Simulation summary

Within r2SCAN+rVV10, a shorted capacitor of tetragonal (P4mm) KNbO3 (001) between Fe(001) electrodes (17 cation planes thick, ending in NbO2, bcc Fe strained to fit the film, abrupt single-domain model, at the interface that the polarization points toward) (remark: not checked against measurements) is found to have a number of contacts from film O to electrode Fe, normalized by interface area of 12.7 per nm², a d_min(O_film–Fe_electrode) of 1.95 Å, an interatomic distance averaged over O(film)···Fe(electrode) contacts of 1.95 Å, a number of contacts from film Nb to electrode Fe, normalized by interface area of 31.7 per nm², a d_min(Nb_film–Fe_electrode) of 2.75 Å and an interatomic distance averaged over Nb(film)···Fe(electrode) contacts of 2.86 Å.